Computed values

Crystal & Symmetry & Theory & Result \\
\hline
VCe$_{2}$K$_{2}$S$_{6}$ & No. 12 & HSE06 & calculated E$_{g}$ (direct) 0.27 eV \\
NpCu$_{2}$Ba$_{2}$S$_{5}$ & No. 12 & r²SCAN & NN Cu–S separation 2.30 Å; NN Np–S separation 2.67 Å; NN Ba–S separation 3.08 Å \\